Calculated properties

* bare Pt(111), band of the Hf-Cl stretch of Cl bonded to Hf (2 modes per cell) at the reacting site after the step HfCl4 → HfCl3* + Cl*, 1.1 nm² cell: r2SCAN+rVV10 (remark: the product may have lower forms) ⟨d⟩ of the stretching bonds 2.331 Å, axial component of the bond's Cartesian interatomic force constant 12.9 eV/Å²
* second transition state in the aqueous cleavage of the Si-C bond of SiF3-C6H5 (a cluster model of a low-k film, as made or after a plasma) by water, 3 further explicit waters, in pure water, associative path; at this point: Si-C breaks and 3 H transfers: B3LYP-D4/C-PCM distance between the central Si and the leaving C 1.965 Å, magnitude of the unstable-mode frequency 893 cm⁻¹
* bare rutile GeO2(110), recoil ejection of Ge from the surface, kick along the outward normal to the Ge atom, which has 6 Ge-O bonds to the surface and lies 1.09 Å below the highest atom, 1.07 nm² cell at 0 K: RPBE on r2SCAN geometries (remark: not checked against measurements) rigid dissociation energy for loss of neutral Ge (no atoms relaxed) 13.74 eV
* elementary step AlHCl* → AlCl* + H* on the Al/Cu-terminated θ-CuAl₂(101) surface: harmonic transition-state theory on r2SCAN+rVV10//rev-vdW-DF2 (remark: the same calculation in rev-vdW-DF2 missed its lab check on barriers) log10 of the forward rate coefficient in s⁻¹ at 200 °C 11.1, log10 of the forward rate coefficient in s⁻¹ at 300 °C 11.5, log10 of the forward rate coefficient in s⁻¹ at 400 °C 11.7, log10 of the site-normalized backward rate constant in s⁻¹ at unit coverages, 300 °C 8.6